Calculated properties

LDA run on MoReS3Te (Pm), two-dimensional (2D) nanosheet, thickness 1 layer (remark: doubtful: it includes the strain energy of another functional's geometry) finished: formation energy = -0.53 eV/atom
SevenNet-0 (machine-learned potential) run on Ba2BiSbO6 (R-3) finished: formation energy = -2.09 eV/atom
MACE-MPA-0 (machine-learned potential) run on CIn2NV4 (P-3m1) finished: formation energy = -0.50 eV/atom
MACE-MPA-0 (machine-learned potential) run on Ag2CuIr3Ni (Cm) finished: formation energy = 0.36 eV/atom
PBEsol run on ScNi2Ge2 (I4/mmm) finished: formation energy = -0.64 eV/atom
r2SCAN run on AuBr3ClNa5 (Cm) finished: formation energy = -1.58 eV/atom
r2SCAN run on Ti8Co5Ir3 (I4/mmm) finished: formation energy = -0.67 eV/atom
PBEsol run on In5S7 (C2/m) finished: formation energy = -0.53 eV/atom
PBEsol run on ordered Al0.5Ga0.5NbO4 (P-1) finished: formation energy = -2.69 eV/atom
SevenNet-0 (machine-learned potential) run on ordered ZnS0.25Se0.75 (Cm) finished: formation energy = -0.74 eV/atom
HSE06 run on CaIn2O4 (Cmcm) finished: formation energy = -2.02 eV/atom
SevenNet-l3i5 (machine-learned potential) run on Co21Ni2Pt (Immm) finished: formation energy = -0.01 eV/atom
r2SCAN+rVV10 run on Rb2CdF4 (I4/mmm) finished: formation energy = -2.80 eV/atom
PET-MAD-S 1.6+D3(BJ) (machine-learned potential) run on ordered Ga0.2Al0.8As0.8Sb0.2 (I-4m2) finished: formation energy = -0.47 eV/atom
HSE06 run on AuBr7Cs2 (I4/mmm) finished: formation energy = -0.98 eV/atom
OFR2 run on Ga3KNa2Te6 (C2/m) (remark: doubtful: it includes the strain energy of another functional's geometry) finished: formation energy = -0.50 eV/atom
PET-OMat-S (machine-learned potential) run on Ir2SbAsS2 (P21) finished: formation energy = -0.49 eV/atom
PBEsol run on Bi5TeY6 (C2/m) finished: formation energy = -1.06 eV/atom
MACE-MPA-0 (machine-learned potential) run on AlGa2Nb4O16Sc (P1) finished: formation energy = -2.72 eV/atom
HSE06 run on PtV7 (I4/mmm) (remark: doubtful: it includes the strain energy of another functional's geometry) finished: formation energy = -0.30 eV/atom
HSE06 run on ordered Hf0.25Ti0.75As0.5P0.5 (P3m1) (remark: doubtful: it includes the strain energy of another functional's geometry) finished: formation energy = -1.26 eV/atom
PBEsol run on Rb2YScS4 (P-3m1) finished: formation energy = -1.85 eV/atom
MACE-MPA-0+D3(BJ) (machine-learned potential) run on Y3NbO7 (C2221) finished: formation energy = -3.52 eV/atom
PBEsol run on ordered GaP0.5Sb0.5 (C2/m) finished: formation energy = -0.04 eV/atom
r2SCAN run on FeIrRhSc (F-43m) finished: formation energy = -0.61 eV/atom
r2SCAN run on V7Ru5 (Cmmm) finished: formation energy = -0.35 eV/atom
PBEsol run on KO4Se (P-1) finished: formation energy = -1.02 eV/atom
LDA run on CdGa3VZn2 (C2/m) finished: formation energy = -0.07 eV/atom
PBEsol run on CaLaSi2 (Cmcm) finished: formation energy = -0.68 eV/atom
PBEsol run on Ge4Ni3PtTi4 (P-43m) finished: formation energy = -0.77 eV/atom
MACE-MPA-0+D3(BJ) (machine-learned potential) run on Rh4Bi3PS4 (R3) finished: formation energy = -0.56 eV/atom
SCAN+rVV10 run on Ca8Pd6Sr (R-3) (remark: doubtful: it includes the strain energy of another functional's geometry) finished: formation energy = -0.58 eV/atom